Task: estimate the r2SCAN result for Sn replacing Sb (Sn(Sb)) (site 2 of 6) in monoclinic In₂GaSb₃ (space group No. 6) (substitution level 1/12).
Answer: calculated energy gap between occupied and unoccupied states 0.000 eV